Computed values

[GGA-PBEsol] orthorhombic Mg2PN3 (No. 36), -0.5% uniaxial strain parallel to [001] (remark: without LO-TO splitting): top optical phonon = 985 cm-1
[PET-OMat-S (machine-learned potential)] tetragonal GaPt2Zr2Sb (No. 122): lowest optical phonon at the zone centre (negative if imaginary) = 97.52 cm⁻¹, mean lattice thermal conductivity at 300 K = 11.41 W/(m K), lattice thermal conductivity across the c axis at 300 K = 11.79 W/(m K), lattice thermal conductivity along the c axis at 300 K = 10.64 W/(m K), mean lattice thermal conductivity at 300 K with a single isotope of each element = 11.65 W/(m K)